Crystal  System  Functional  Remark  Initial-state Ga 1s binding-energy shift (relative to its element's mean in the defect-free film) [eV]  Initial-state Ga 1s binding-energy shift (relative to the same atom without the defect) [eV]
amorphous 3:2:1 indium-gallium-zinc oxide  Ga atom (bonded to 4 O; 3.66 Å from the defect) at an O vacancy holding one H (charge -1; as H on metal; the missing O was bonded to 2 In and 2 Ga; nearest metals Ga at 1.6 Å, In at 2.1 Å, Ga at 2.2 Å, In at 2.8 Å and Zn at 3.4 Å)  DFT (r2SCAN)  not checked against measurements; a learned potential made the glass; it may ionize in a larger cell; metals trap two of the electrons, and in HSE06 such forms are almost never as stable as charge +1; without the cell's charged background, about 0.2 eV higher per unit of positive charge; with the core hole its sign may differ  -0.01  0.07